Compound & Space group & Case & Theory & Remark & Heat of formation [eV atom⁻¹] & measured \\
\hline
Cu2HPS4 & P1 & - & SevenNet-0 (machine-learned potential) & - & -0.2 & - \\
tetragonal Ge$_{2}$Hf$_{2}$Ru & P4/mbm, #127 & - & HSE06 & - & -0.8 & - \\
tetragonal IrSi$_{2}$V$_{5}$ & P-4m2, #115 & - & LDA & doubtful: it includes the strain energy of another functional's geometry & -0.6 & - \\
Ba3SiO5 & I4/mcm & - & r2SCAN & - & -3.2 & - \\
tetragonal Ag$_{4}$SbSn & P4mm, #99 & - & PBEsol & - & 0.0 & - \\
monoclinic Cs$_{2}$CuTe$_{2}$ & C2/m, #12 & - & OFR2 & doubtful: it includes the strain energy of another functional's geometry & -0.7 & - \\
tetragonal GePdSi & P4/nmm, #129 & - & PBEsol & - & -0.2 & - \\
orthorhombic Co$_{5}$Fe & Cmmm, #65 & - & r2SCAN & - & 0.0 & - \\
tetragonal Mn$_{2}$Pt$_{3}$ & I4/mmm, #139 & - & MACE-MPA-0 (machine-learned potential) & not the ground state & -0.3 & - \\
Pt2Ni3AgAl6 & Amm2 & - & LDA & doubtful: it includes the strain energy of another functional's geometry & -0.7 & - \\
tetragonal RhSi$_{5}$U & P4/mmm, #123 & - & r2SCAN & - & -0.2 & - \\
MgAuSb & P63/mmc & - & PET-OMat-S (machine-learned potential) & - & -0.1 & - \\
TiMnFe2 & P4/mmm & - & MACE-MPA-0 (machine-learned potential) & - & -0.1 & - \\
tetragonal InW$_{3}$ & P4/mmm, #123 & - & rev-vdW-DF2 & - & 0.5 & - \\
Cu4Si2SeSTe4 & Cm & - & r2SCAN & - & -0.2 & - \\
Sc2InS & R-3m & - & PBEsol & - & -1.3 & - \\
trigonal Pt$_{2}$Se$_{3}$TaTe$_{3}$ & P3m1, #156 & - & PET-OMat-S (machine-learned potential) & doubtful: it includes the strain energy of another functional's geometry & -0.4 & - \\
Mg2Pb & Fm-3m & - & PET-OMat-S (machine-learned potential) & - & 0.0 & formation enthalpy -52.72 kJ/mol \\
tetragonal CaGe$_{2}$PdPt & I-4m2, #119 & - & PET-OMat-S (machine-learned potential) & - & -0.7 & - \\
monoclinic Li$_{3}$Nb$_{2}$S$_{11}$ & C2/c, #15 & - & PET-OMAD-S (machine-learned potential) & - & -0.8 & - \\
AuGaSe2 & R-3m & - & HSE06 & - & -0.4 & - \\
orthorhombic Cl$_{3}$FK$_{2}$V & Immm, #71 & ferromagnetic configuration & r2SCAN & - & -2.3 & - \\
monoclinic CoScSi$_{2}$Ti & C2/m, #12 & - & SCAN+rVV10 & doubtful: it includes the strain energy of another functional's geometry & -0.8 & - \\
Ti6W5Co & Immm & - & SevenNet-l3i5 (machine-learned potential) & - & -0.2 & - \\
monoclinic Hg$_{2}$S$_{3}$TeZn$_{2}$ & Cm, #8 & - & SevenNet-l3i5 (machine-learned potential) & - & -0.4 & - \\
BaPd2AsSb & I4/mmm & - & PET-OMAD-S (machine-learned potential) & - & -0.8 & - \\
trigonal Pb$_{2}$S$_{8}$TiV & P-3m1, #164 & - & r2SCAN & doubtful: it includes the strain energy of another functional's geometry & -0.6 & - \\
orthorhombic Co$_{6}$FePt & Cmmm, #65 & - & AM05 & doubtful: it includes the strain energy of another functional's geometry & 0.0 & - \\
hexagonal Ba$_{2}$NiPdSb$_{2}$ & P-6m2, #187 & - & r2SCAN & - & -0.9 & - \\
trigonal Nb$_{2}$O$_{9}$Pb$_{3}$Ti & P-3m1, #164 & - & MACE-MPA-0 (machine-learned potential) & - & -2.2 & - \\
Cr2Rh2CoNi & Pm & - & WC & doubtful: it includes the strain energy of another functional's geometry & -0.1 & - \\
orthorhombic Ge$_{4}$Se$_{5}$Sn & Immm, #71 & - & HSE06 & doubtful: it includes the strain energy of another functional's geometry & -0.2 & - \\